First-principles data

We ran the study of a defect (r2SCAN, against HSE06's band edges) on an O vacancy (V(O)) in h-yttrium indium oxide and found that its mid-gap defect formation enthalpy ΔHf(V_O) under extreme oxygen-poor growth conditions is -0.27 eV.